DFT results

## amorphous SiCN:H dielectric whose H atomic fraction is 39% (represented by Si$_{36}$N$_{22}$C$_{28}$H$_{54}$), reaction Si-H + HF → Si-F + H2 of one molecule with one Si-H bond, at one 1.49 Å Si–H bond selected for a low transition-state energy, attacked Si coordinated by 1 H, 2 N and 1 C, leaving H by 1 Si
rev-vdW-DF2 on r²SCAN+rVV10 geometries results
remark: not checked against measurements; the glass is a bond-switching model
energy of the pre-reaction complex relative to the gas-phase molecule and the bare glass: -0.38 eV

## organosilicate glass (SiCOH) with CH3/Si = 2/3 (Si$_{27}$C$_{18}$O$_{45}$H$_{54}$ model), reaction Si-CH3 + H2S → Si-SH + CH4 of one molecule with one Si-CH3 bond, attack at the Si of one SiO3C1 unit, 1.84 Å bond taken as typical, leaving C attached to 3 H and 1 Si at 111°, 111° and 111° to this bond
PBE0-D3(BJ) on r²SCAN+rVV10 geometries results
remark: not checked against measurements; the glass is a bond-switching model
energy of the pre-reaction complex relative to the gas-phase molecule and the bare glass: -0.13 eV

## amorphous Si$_{40}$C$_{44}$H$_{60}$ (SiC:H, [H] = 42 at.%), reaction Si-C + H2O → Si-OH + H-C of one molecule with one Si-C bond, at one 1.92 Å Si–C bond selected for a low transition-state energy, attacked Si coordinated by 1 H and 3 C, leaving C by 4 Si at 82°, 110° and 130° to that bond
r²SCAN+rVV10 results
remark: not checked against measurements; the glass is a bond-switching model
energy of the pre-reaction complex relative to the gas-phase molecule and the bare glass: 0.02 eV

## BPSG oxide with atomic ratios B/Si = 3/14 and P/Si = 2/14 (simulation cell Si$_{28}$B$_6$P$_4$O$_{75}$), reaction P-O + H2O → P-OH + H-O of one molecule with one P-O bond, attack on the P of one PO4 unit, at a 1.58 Å bond selected for a low-lying product, leaving O shared by 1 P and 1 Si at an angle of 122°
r²SCAN on r²SCAN+rVV10 geometries results
remark: not checked against measurements; the glass is a bond-switching model
energy of the pre-reaction complex relative to the gas-phase molecule and the bare glass: -0.42 eV

## amorphous hydrogenated silicon-rich nitride (SiN:H) with 13 atomic percent hydrogen (simulation cell Si$_{52}$N$_{56}$H$_{16}$), reaction Si-H + HF → Si-F + H2 of one molecule with one Si-H bond, one representative 1.47 Å bond, attacked Si coordinated by 1 H and 3 N, leaving H by 1 Si
rev-vdW-DF2 on r²SCAN+rVV10 geometries results
remark: not checked against measurements; the glass is a bond-switching model
energy of the pre-reaction complex relative to the gas-phase molecule and the bare glass: 0.31 eV

## phosphorus-doped oxide (PSG) with 1 P per 8 Si (Si$_{32}$P$_4$O$_{74}$ cell), reaction P-O + HCl → P-Cl + H-O of one molecule with one P-O bond, one typical site, d(P–O) = 1.56 Å, ∠P–O–Si = 144°, attacked P coordination 4 O, leaving O coordination 1 P + 1 Si
r²SCAN+rVV10 results
remark: not checked against measurements; the glass is a bond-switching model
energy of the pre-reaction complex relative to the gas-phase molecule and the bare glass: -0.48 eV

## amorphous SiO$_2$ network averaging 1/6 OH group per Si atom (model stoichiometry Si$_{36}$O$_{75}$H$_6$), reaction Si-O + HF → Si-F + H-O of one molecule with one Si-O bond, scission of a representative 1.62 Å bond, with 4 O around the attacked silicon and 2 Si subtending 131° at the leaving oxygen
PBE0-D3(BJ) on r²SCAN+rVV10 geometries results
remark: not checked against measurements; the glass is a bond-switching model
energy of the pre-reaction complex relative to the gas-phase molecule and the bare glass: 0.35 eV

## SiOₓ (amorphous, x = 1.75, cell formula Si$_{40}$O$_{70}$), reaction Si-O + HF → Si-F + H-O of one molecule with one Si-O bond, one site picked for a low-lying product, d(Si–O) = 1.63 Å, ∠Si–O–Si = 139°, attacked Si bound to 4 O, leaving O to 2 Si
PBE0-D3(BJ) on r²SCAN+rVV10 geometries results
remark: not checked against measurements; the glass is a bond-switching model
energy of the pre-reaction complex relative to the gas-phase molecule and the bare glass: -0.39 eV